Computed values

Formula & Symmetry & Method & La 5d contribution to N(E$_{F}$) in states per eV per La atom & La 4f contribution to N(E$_{F}$) in states per eV per La atom & Rh 4d contribution to N(E$_{F}$) in states per eV per Rh atom & In 5s contribution to N(E$_{F}$) in states per eV per In atom & In 5p contribution to N(E$_{F}$) in states per eV per In atom \\
\hline
intermetallic La$_{2}$Rh$_{2}$In$_{3}$ & C2/m, monoclinic & r2SCAN meta-GGA & 0.71 & 0.085 & 0.49 & 0.047 & 0.41 \\